Simulation summary

Q: What does DFT-r2SCAN give for a dilute Mn impurity in monoclinic Fe5Co4Ge [C2/m]?
A: The enthalpy of dissolution per Mn atom is -0.10 eV, the enthalpy of dissolution per Mn atom at saturation is 0.39 eV and the Mn impurity relaxation volume Ω_rel is 0.8 Å^3.

Q: What does DFT-r2SCAN give for ZnAlSbTe [R3m]?
A: The G-modulus is 29 GPa and the Young's modulus is 73 GPa.

Task: estimate the DFT-PBEsol result for an orthorhombic ZrTi4N6(130) slab [Cmcm].
Answer: work function 3.33 eV

Q: What does DFT-r2SCAN give for orthorhombic Mn8Si2B3 [Pmmn]?
A: The formation enthalpy is -0.32 eV atom⁻¹.